* cubic TiRh₃B (space group Pm3̄m, cubic): DFT (PBEsol) Voigt–Reuss–Hill shear modulus 107.6 GPa, polycrystalline Young's modulus (Hill) 281.1 GPa, c11 457.3 GPa, c12 133.9 GPa, c44 81.46 GPa, Poisson's ratio ν_H in the Hill approximation 0.306
* Au6CdSb (space group Pmm2): PET-OMat-S (machine-learned potential) Voigt–Reuss–Hill shear modulus 15.78 GPa, polycrystalline Young's modulus (Hill) 45.14 GPa, Poisson's ratio ν_H in the Hill approximation 0.430, longitudinal wave velocity of the polycrystalline aggregate 2.907 km s⁻¹, transverse elastic wave velocity in the polycrystal 1.016 km s⁻¹, θ_D from the mean sound velocity 128.3 K
* triclinic Mg₄ZnSSe₄ (space group P1, triclinic): HSE06 hybrid DFT calculated minimum direct band gap 3.508 eV, m_h* (harmonic average over directions) 0.521 m0
* monoclinic Fe₂As₂O₇ (space group P2₁/c, monoclinic): HSE06 hybrid DFT (remark: doubtful: it includes the strain energy of another functional's geometry) heat of formation -1.39 eV/atom